DFT results

[r2SCAN+rVV10] CoSi2(111) (bare, Si-Co-Si termination), W atom (bonded to O and 4 Cl, and to Si and Co of the surface) of intact adsorbed WOCl4, at a coverage of 0.91/nm² (remark: partly dissociated, with a bond stretched by over 18%; at best metastable, as a reacted form is lower): bonded W–O distance = 1.82 Å, shortest W–Cl bond length = 2.30 Å, longest W–Cl bond = 2.85 Å, W–Si bond length to the surface = 2.52 Å, W–Co bond length to the surface = 2.72 Å, perpendicular height above the outermost heavy atom of the adsorbate-free substrate = 1.9 Å